underdense amorphous InGaZnO4 of density 4.75 g/cm³, Ga atom (bonded to 4 O; to 5 O without the defect; 3.73 Å from the defect) at interstitial H (charge +1; as a hydroxyl; nearest metals Ga at 2.5 Å, In at 2.8 Å, In at 2.9 Å, In at 3.0 Å and In at 3.0 Å) / DFT (r2SCAN) (remark: not checked against measurements; a learned potential made the glass; includes a lasting rearrangement of the glass; without the cell's charged background, about 0.2 eV higher per unit of positive charge; with the core hole its sign may differ) / initial-state chemical shift of the Ga 1s binding energy from its mean in the defect-free film 0.47 eV / initial-state chemical shift of the Ga 1s XPS binding energy from the same atom's defect-free value 0.54 eV